GaTe, 2D sheet, cell parameters taken from GaSe / r2SCAN / mean electron effective mass: 0.28 m_e
monoclinic PdPtSe3S (#4) / PBEsol (remark: doubtful: the gap is so narrow that the bands may be inverted) / mean electron effective mass: 0.42 m_e
monoclinic BiLiBr4 (#12) / PBE+D3(BJ) / mean electron effective mass: 0.56 m_e
rhombohedral ordered In0.25Ga0.25Al0.5P (#160), ε = +1.5% along [0001], all other strain components zero / PBEsol / mean electron effective mass: 0.33 m_e
LaScO3 (P3m1), at 8 GPa / revPBE / mean electron effective mass: 1.04 m_e
rhombohedral Sn2BiLiO6 (#146), at p = 2 GPa / PBE / mean electron effective mass: 0.98 m_e
YLuTa2O8 (P2), -2.4% biaxial strain in the (010) plane / r2SCAN / mean electron effective mass: 1.74 m_e
tetragonal Sn2LaKO6 (#123), uniaxial strain ε = -2% along [001] / PBE+D3(BJ) / mean electron effective mass: 0.22 m_e
orthorhombic NbAlPb2O6 (#25) / PBE (remark: doubtful) / mean electron effective mass: 1.07 m_e
tetragonal Re2AuNaO8 (#82) / PBEsol / mean electron effective mass: 0.71 m_e
orthorhombic TiSnPb2O6 (#25) / PBE / mean electron effective mass: 0.60 m_e
tetragonal CuBiSeO (#129), biaxially strained by -2% in the (110) plane / PBEsol (remark: doubtful: the gap is so narrow that the bands may be inverted) / mean electron effective mass: 0.15 m_e
monoclinic TiGeSi4N8 (#6) / GFN1-xTB (tight binding) (remark: doubtful) / mean electron effective mass: 4.32 m_e
monoclinic GaInO3 (#8), +1.5% shear, axes [010] and [100] / PBE / mean electron effective mass: 0.16 m_e
rhombohedral AlB4N5 (#160) / r2SCAN+rVV10 / mean electron effective mass: 0.48 m_e
orthorhombic SiSe2 (#72), biaxially strained by -0.75% in the (001) plane / r2SCAN+D3(BJ) / mean electron effective mass: 0.65 m_e
tetragonal CdK2F2Cl2 (#139) / rVV10 / mean electron effective mass: 0.49 m_e
Ge4N4SO (Cm) / SCAN / mean electron effective mass: 0.28 m_e
monoclinic ordered Ga0.75Al0.25P0.75As0.25 (#8) / r2SCAN (remark: doubtful) / mean electron effective mass: 0.15 m_e
orthorhombic Na2SiO3 (#36) / PBEsol / mean electron effective mass: 0.46 m_e
trigonal ordered GaTe0.25Se0.5S0.25 (#156) / PBE+D3(BJ) / mean electron effective mass: 0.12 m_e
CaSO4 (F-43m), +2% uniaxial strain along [111], other dimensions held / PBE / mean electron effective mass: 0.70 m_e
monoclinic ordered W0.5Mo0.5O3 (#4) / LDA (remark: doubtful) / mean electron effective mass: 0.43 m_e
orthorhombic Nb2O5 (#55), biaxially strained by +1.5% in the (010) plane / PBE / mean electron effective mass: 0.94 m_e; vs measured: unstrained Nb2O5 (phase not stated): electron mass 3 m_e (density-of-states)
2H-WSSe (P63mc), -2% biaxial strain in the (0001) plane / r2SCAN / mean electron effective mass: 0.42 m_e
orthorhombic AlB6N7 (#42), at p = 1 GPa / r2SCAN+D3(BJ) / mean electron effective mass: 0.50 m_e
MgO (Fm-3m), +3% uniaxial strain along [111], other dimensions held / PBEsol / mean electron effective mass: 0.33 m_e
tetragonal SnTiCs4Cl12 (#123) / PBE (remark: doubtful) / mean electron effective mass: 4.61 m_e
InGa5P3As3 (P3m1) / PBEsol / mean electron effective mass: 0.03 m_e
Ga2AlAs2Sb (Cm) / r2SCAN / mean electron effective mass: 0.06 m_e
orthorhombic SnTiBa2O6 (#38), uniaxial strain ε = +1% along [001] / r2SCAN / mean electron effective mass: 0.45 m_e
BN (F-43m) / TASK / mean electron effective mass: 0.36 m_e